First-principles data

- Zr4CoGa [P4/mcc], (101) surface, 4.1 Å film: GGA-PBEsol WF 3.71 eV